HSE06 hybrid DFT predicts that Ga2CdSeS3 (No. 1) has a theoretical band gap Eg of 3.00 eV.
HSE06 hybrid DFT predicts that C6H16Cu2F4N2O6P2 (P21/c) has a theoretical band gap Eg of 4.62 eV.